Simulation summary

Crystal & System & Theory & Remark & Binding energy of the W 4f7/2 photoemission line (zero at the Fermi level, calibrated using one measured line) [eV] & W 4f7/2 core-level shift with respect to the substrate line [eV] \\
\hline
bare W(110) & surface W atom (bonded to 10 W, and to N of the adsorbate; 0.1 Å above the adsorbate-free surface's top heavy atom; one of 2 alike) beside intact adsorbed N2, coverage 0.88 per nm² & RPBE ΔSCF on r²SCAN+rVV10 geometries & its lab check passed, but had no case like this & 31.47 & 0.07 \\